DFT results

At the revTPSS level, Ru<sub>2</sub>MoNb<sub>3</sub> (Cmmm) (remark: doubtful: it includes the strain energy of another functional's geometry) shows a heat of formation of -0.19 eV/atom.
According to PBEsol, Al<sub>4</sub>Ti<sub>2</sub>La (I4/mmm) has a heat of formation of -0.37 eV/atom.